DFT results

| Compound | Space group | Method | Volume per atom [Å3/atom] |
|---|---|---|---|
| Fe3Ni | P4/mmm, tetragonal | r²SCAN | 11.6 |
| LiSc2Cr3O6(CO3)2 | R-3 | r²SCAN | 10.5 |
| MnInSi | P4/nmm, tetragonal | r²SCAN | 17.1 |
| Ba2MoO4 | I4/mmm, tetragonal | r2SCAN+rVV10 | 15.5 |
| Ca3Ru | R-3c, rhombohedral | r²SCAN | 32.9 |
| LiPbNdIrO6 | P2_1, monoclinic | r2SCANh | 12.3 |
| Ti3NbP5 | P2_1/m, monoclinic | r2SCAN+rVV10 | 15.7 |
| Ba2NiAs2 | C2/m | r²SCAN | 29.4 |